First-principles data

Calculations on wurtzite-type AlN with dysprosium substituted on 4.17% of the cation sites (stress-free, one quasi-random Al46Dy2N48 cell, single domain) with LDA (remark: not checked against measurements) yield a piezoelectric constant e33 of 1.70 C/m², a piezoelectric constant e31 of -0.68 C/m², a piezoelectric constant e15 of -0.38 C/m² and a piezoelectric constant e31,f of a clamped film of -1.26 C/m². With r²SCAN+rVV10, we obtain for a 4-atom Ag cluster on bare monoclinic HfO2(-111) (lowest flat-lying form) a shortest Ag-Ag distance within the cluster of 2.59 Å, a shortest distance to a surface O atom of 2.25 Å, a net Bader charge on the cluster of 0.09 e, a net Hirshfeld spin moment on the cluster of 0.0 μB and an adhesion energy against the free cluster frozen in this shape (positive if bound) of 3.23 eV. Calculations on the reaction SiMe3Cl → SiMe3* + Cl* (SiMe3Cl = chlorotrimethylsilane) on clean (0001) surface of ruthenium (1.01 nm² cell) with RPBE//r²SCAN+rVV10 (remark: r2SCAN+rVV10 missed its lab check on barriers) yield an activation barrier (from the adsorbed state) of 0.91 eV and a transition-state energy (relative to the separated reactants) of 1.25 eV. With RPBE//r²SCAN+rVV10, we obtain for the reaction Cl* + H* → HCl(g) (recombinative desorption) with one atom from each of two neighbouring top atoms that aren't dimerised (SiH-Cl and GeH-H) on hydrogen-passivated (2×1) reconstruction of the silicon (001) surface, outside the reaction site (2.36 nm² cell) (remark: not checked against measurements) a reaction energy (to the separated products) of 0.28 eV, a reaction energy (to the adsorbed products, before desorption) of 0.34 eV and a desorption energy of the gaseous product of -0.07 eV.